| Crystal | Symmetry | Case | Functional | Remark | Substitution energy [eV] |
|---|---|---|---|---|---|
| Au3Cu13 | Amm2 | Pt substituting for Au (next to 2 Au and 10 Cu), 1 in 6 | r2SCAN | - | -0.49 |
| Ge1 O4 Ti1 | Pmc21 | N on the O site (next to 2 Ge and 1 Ti), 1 out of 16 | PBEsol | - | 4.84 |
| Nb1 O6 Pb2 Zr1 | R3m | Ga on the Pb site (site 1 of 2), 1 out of 8 | optB88-vdW | doubtful: it includes the strain energy of another functional's geometry | -0.68 |
| Ba1 Hg2 | Imma | Zn on the Hg site, 1 out of 16 | PET-OMAD-S (machine-learned potential) | - | 0.52 |
| Fe5 Hf6 Rh1 | C2/m | Ta on the Hf site (next to 6 Fe, 6 Hf and 2 Rh), 1 out of 12 | r2SCAN | doubtful: it includes the strain energy of another functional's geometry | 0.45 |
| chalcopyrite cadmium tin arsenide | - | Zr on the Sn site, 1 out of 8 | HSE06 | doubtful: it includes the strain energy of another functional's geometry | -0.86 |
| La2Pd4GaAs3 | C222 | Au substituting for Pd (site 3 of 3), 1 in 12 | PBEsol | - | 0.72 |
| TiRhPdGa | I-4m2 | Pb substituting for Ga, 1 in 8 | r2SCAN | - | 1.86 |
| Mo1 Ni2 W1 | P4/mmm | Zr on the W site, 1 out of 8 | r2SCAN+rVV10 | - | -0.85 |
| Sr3GaSb3 | P21/c | Zn substituting for Ga (site 1 of 2), 1 in 8 | r2SCAN | doubtful | 0.15 |
| TiNi12 | I4/mmm | Co substituting for Ni (12-fold site), 1 in 24 | PBEsol | - | 0.10 |
| Cu2 Ga1 In1 S4 | I-42m | Hg on the Cu site, 1 out of 8 | PBEsol | doubtful: two programs disagree under PBEsol | 1.54 |
| Sb2Te3 (antimony telluride) | Fdd2 | Cd on the Sb site, 1 out of 12 | r2SCAN+SOC | doubtful: it includes the strain energy of another functional's geometry | -0.55 |
| Ba1 Ca1 Se3 Zn1 | Cmcm | La on the Ca site, 1 out of 6 | SOGGA | doubtful: it includes the strain energy of another functional's geometry | 0.30 |
| C3 Hf1 Nb2 W1 | R3m | Mo on the Nb site (3-fold site), 1 out of 14 | HSE06 | - | 0.54 |
| Ca1 Ga2 Mg1 | Fm-3m | In on the Mg site, 1 out of 8 | HSE06 | doubtful: it includes the strain energy of another functional's geometry | 0.37 |